First-principles data

Within r2SCAN, tetragonal ordered CdGe₀.₅Si₀.₅As₂ (I4̄) is found to have a magnetization M of 0.0 Bohr magnetons per atom.
the tetragonal CuMgInTe₃ (105) surface (I4̄2d) was studied in r2SCAN+rVV10, where its surface energy γ equals 0.5 J/m².
Cu2MgSiSe4 (Pmn21) was studied in r2SCAN+rVV10, where its volumetric mass density equals 4.74 g/cm^3, its E_hull (compound itself excluded from the hull) equals 22 meV atom⁻¹ and its cohesive energy per atom equals 3.84 eV per atom. In the lab, it shows a density of 4.676 g/cm³ (orthorhombic, single crystal, calculated from X-ray cell).
Within r2SCAN+rVV10, orthorhombic silicon monoselenide (Cmc2₁) is found to have a sliding energy barrier of 5.16 meV/Å^2 and an interlayer slip barrier (harder-to-shear interface if there are two) of 5.16 meV/Å^2.